Simulation summary

According to rev-vdW-DF2, Rh(EtCp)(CO)2 adsorbed on Rh(111) has a ΔZPE_ads of -0.02 eV, a q_Bader(ads) of -0.06 e, a work function change upon adsorption at one adsorbate per 1.57 nm² of -0.77 eV and an ω_max of the adsorbate (harmonic) of 3151 cm^-1.